Computed values

Task: estimate the r2SCAN meta-GGA result for V12Pt3Si [Pmmm].
Answer: V 3d PDOS at EF (states/eV/V atom) 1.29, Pt 5d PDOS at EF (states/eV/Pt atom) 0.40 and Si 3p PDOS at EF (states/eV/Si atom) 0.13

Task: estimate the r2SCAN meta-GGA result for Y6C3S2 [C2/m].
Answer: Y 4d PDOS at EF (states/eV/Y atom) 0.46, C 2p PDOS at EF (states/eV/C atom) 0.044 and S 3p PDOS at EF (states/eV/S atom) 0.027

Q: What does r2SCAN meta-GGA give for La3Pd3Ga8 [Immm]?
A: The La 5d PDOS at EF (states/eV/La atom) is 0.76, the La 4f PDOS at EF (states/eV/La atom) is 0.054, the Pd 4d PDOS at EF (states/eV/Pd atom) is 0.22, the Ga 4s PDOS at EF (states/eV/Ga atom) is 0.047 and the Ga 4p PDOS at EF (states/eV/Ga atom) is 0.24.

Task: estimate the r2SCAN meta-GGA result for D03 TbMg3.
Answer: Tb 5d PDOS at EF (states/eV/Tb atom) 1.07

Q: What does r2SCAN meta-GGA give for americium oxybromide [P4/nmm]?
A: The Am 6d PDOS at EF (states/eV/Am atom) is 0.046, the Am 5f PDOS at EF (states/eV/Am atom) is 0.76, the O 2p PDOS at EF (states/eV/O atom) is 0.097 and the Br 4p PDOS at EF (states/eV/Br atom) is 0.012.

Task: estimate the r2SCAN meta-GGA result for Ta4V2Ga3C3 [C2/c].
Answer: Ta 5d PDOS at EF (states/eV/Ta atom) 0.61, V 3d PDOS at EF (states/eV/V atom) 1.31, Ga 4s PDOS at EF (states/eV/Ga atom) 0.007, Ga 4p PDOS at EF (states/eV/Ga atom) 0.14 and C 2p PDOS at EF (states/eV/C atom) 0.058

Task: estimate the r2SCAN meta-GGA result for Sr2PdZn3Ga4 [P-4m2].
Answer: Sr 4d PDOS at EF (states/eV/Sr atom) 0.54, Pd 4d PDOS at EF (states/eV/Pd atom) 0.30, Zn 3d PDOS at EF (states/eV/Zn atom) 0.014, Ga 4s PDOS at EF (states/eV/Ga atom) 0.059 and Ga 4p PDOS at EF (states/eV/Ga atom) 0.55

Task: estimate the r2SCAN meta-GGA result for FeNi2Rh [I4/mmm].
Answer: Fe 3d PDOS at EF (states/eV/Fe atom) 0.16, Ni 3d PDOS at EF (states/eV/Ni atom) 0.33 and Rh 4d PDOS at EF (states/eV/Rh atom) 0.35